According to transition-state theory on optB88-vdW//r2SCAN+rVV10, the reaction Hf(NMe2)4 → Hf(NMe2)3* + NMe2* (with further changes of bonds; Hf(NMe2)4 = tetrakis(dimethylamido)hafnium) on hydroxylated (0001) face of hexagonal wurtzite ZnO with OH in bridging positions at 5.6 groups per nm² (1.08 nm² cell, gas at 10 Pa) (remark: r2SCAN+rVV10 missed its lab check on sticking probabilities; crowded by its periodic images; includes a rearrangement of the surface; other bonds change too; the polar slab has an unscreened field; the saddle may be that of another motion; with estimated vibrations) has a log10 of the site-normalised net rate (s⁻¹) at 150 °C, parallel reactions not considered of 4.1, a log10 of the site-normalised net rate (s⁻¹) at 250 °C, parallel reactions not considered of 4.1, a log10 of the site-normalised net rate (s⁻¹) at 350 °C, parallel reactions not considered of 4.0 and a log10 of the site-normalised net rate (s⁻¹) at 450 °C, parallel reactions not considered of 3.9.
At the DD-r2SCAN level, an O-site vacancy in α-quartz SiO2 (P3221, no. 154) (net spin 0 μB at charge 0 and 1 μB at charge -1) (remark: the same atoms are lower as another defect) shows a transition level ε(-/0) measured from the VBM of 9.59 eV and a transition level ε(-/0) measured down from the CBM of 0.99 eV.
According to r2SCAN-D4//ωB97X-D3(BJ), the gas-phase dissociative ionization e⁻ + YH(OEt)2 → YH(OEt) + OEt⁺ (rearranged) + 2 e⁻ (remark: not checked against measurements) has a thermodynamic threshold energy at 0 K of 11.09 eV.
At the r²SCAN level, an O atom (neighbours Ga at 1.93 Å (which has 5 O), Zn at 1.93 Å (4 O), In at 2.13 Å (5 O); 3.11 Å from the defect) at an O vacancy holding two H (charge 0; as two H on metals; the missing O was bonded to 4 In; nearest metals In at 2.1 Å, In at 2.2 Å, In at 2.6 Å, In at 2.6 Å and In at 3.3 Å) in non-crystalline In–Ga–Zn oxide with [In]:[Ga]:[Zn] = 4:2:3 (remark: not checked against measurements; a learned potential made the glass; with the core hole its sign may differ) shows an initial-state contribution to the O 1s binding energy shift from the average over O atoms in the defect-free film of -0.52 eV and an initial-state ΔBE(O 1s) vs. the same atom without the defect of -0.38 eV.
According to scalar-relativistic r2SCAN, an isolated P⁰–Se⁰ atom pair (lowest electronic state found, the interaction energy over the bare nuclei's repulsion) (remark: not checked against measurements) has a screening function φ(1.8 Å) of -0.000697 and a screening function φ(2 Å) of -0.00106.
According to LAK on r2SCAN geometries, an O atom (of a hydroxyl; neighbours Zn at 1.98 Å (which has 5 O), In at 2.15 Å (6 O); H at 0.982 Å; 0.98 Å from the defect) at interstitial H (charge -1; as a hydroxyl; nearest metals Zn at 2.4 Å, In at 2.7 Å, In at 2.8 Å, Ga at 2.8 Å and Ga at 3.0 Å) in amorphous In-Ga-Zn oxide (In:Ga:Zn = 1:3:2) (remark: such values missed their lab check; a learned potential made the glass; it may ionize in a larger cell; metals trap two of the electrons, and in HSE06 such forms are almost never as stable as charge +1) has a C_Q (e²qQ/h) of ¹⁷O of 5.44 MHz and an EFG asymmetry parameter η of 0.85.
At the transition-state theory on optB88-vdW//r2SCAN+rVV10 level, tricarbonyl(trimethylenemethane)ruthenium adsorbed on a full inhibitor layer of ethanethiol (bound by EtSH → C2H5S* + ½ H2; 5.0 per nm²), less one molecule per cell, on bare (100) face of TiN (1.78 nm² cell) (remark: not checked against measurements; with estimated vibrations) shows an Arrhenius activation energy of molecular desorption at 250 °C of 1.17 eV, a log10 of the rate coefficient for molecular desorption in s⁻¹ at 150 °C of 5.4, a log10 of the rate coefficient for molecular desorption in s⁻¹ at 250 °C of 8.1 and a log10 of the rate coefficient for molecular desorption in s⁻¹ at 350 °C of 9.9.
At the HSE06+rVV10 on r2SCAN+rVV10 geometries level, an isolated Ir atom on suspended single-layer h-BN with a V_B defect whose 3 nearest-neighbour atoms are replaced by O (where it lands, in a periodic sheet of 71 atoms) shows an ε_HOMO relative to E_vac on the atom's side of -5.41 eV and an energy of the lowest unoccupied state referenced to the atom-side vacuum level of -2.65 eV.